DFT results

LAK predicts that face-centered cubic Pd (under biaxial strain of -3% in the (001) plane) has an electronic density of states near the Fermi level (within about 0.2 eV) of 2.030 states/eV per atom, a mean carrier speed at the Fermi energy of 2.790 10⁵ m/s, an E$_{strain}$ of 7.741 meV per atom and an average in-plane stress (σ$_{xx}$ + σ$_{yy}$)/2 (tensile > 0) of -2.880 GPa.
DFT (LDA) predicts that orthorhombic Co$_2$FeAl [Cmmm] (remark: doubtful) has an electronic density of states near the Fermi level (within about 0.2 eV) of 0.309 states/eV per atom and a near-E$_F$ spin polarization of 34.46 %.
AM05 gives tetragonal TiTaN$_2$ [P4/mmm] (under biaxial strain of +1% in the (001) plane) an electronic density of states near the Fermi level (within about 0.2 eV) of 0.445 states/eV per atom and an average in-plane stress (σ$_{xx}$ + σ$_{yy}$)/2 (tensile > 0) of 7.411 GPa.
DFT-r2SCAN gives orthorhombic TaCoNi$_2$Al$_2$ [Amm2] an electronic density of states near the Fermi level (within about 0.2 eV) of 0.528 states/eV per atom.
DFT-PBE predicts that tetragonal Sc$_6$ZnInC$_2$ [P4/mmm] (in the Lu$_6$ZnInC$_2$ lattice) has an electronic density of states near the Fermi level (within about 0.2 eV) of 0.778 states/eV per atom.
DFT-PBEsol gives orthorhombic FePt$_2$Pd [Pmmm] (in the FePt$_2$Ni lattice) an electronic density of states near the Fermi level (within about 0.2 eV) of 0.995 states/eV per atom, a mean carrier speed at the Fermi energy of 3.623 10⁵ m/s, a near-E$_F$ spin polarization of 6.32 % and a largest local magnetic moment (spin contribution) of 2.849 Bohr magnetons.
RPBE gives WMoN2 [P-6m2] an electronic density of states near the Fermi level (within about 0.2 eV) of 0.567 states/eV per atom.
DFT-r2SCAN predicts that hexagonal HfSn$_2$ [P6$_2$22] (under biaxial strain of -1.2% in the (0001) plane) has an electronic density of states near the Fermi level (within about 0.2 eV) of 0.376 states/eV per atom and an average in-plane stress (σ$_{xx}$ + σ$_{yy}$)/2 (tensile > 0) of -3.081 GPa.